r²SCAN predicts that H_i in amorphous InGaZnO₄ with a low mass density of 5.24 g/cm³ (site average) (remark: a learned potential made the glass; not checked against measurements; in r2SCAN it would probably ionise first at some sites) has an E_a,min of a single metal-to-metal H hop, q = -1 of 0.69 eV.